Simulation summary

According to r2SCAN on HSE06 geometries, the (Ga_Ge–N_Ge) defect complex in Ge (at the measured lattice, charge -1, spin 1/2, about C3v symmetry, nucleus: Ge with 4 Ge at 2.44 to 2.50 Å, 2.5 Å from the atom with the most spin, mean of 6 alike) (remark: the cell is far too small for this state; sensitive to the k-mesh; rough, as it's sensitive to the k-mesh; the isotropic part lacks core polarization) has an isotropic ⁷³Ge hyperfine coupling a of -13.5 MHz and an axial ⁷³Ge hyperfine coupling b (A∥ = a + 2b) of -0.72 MHz.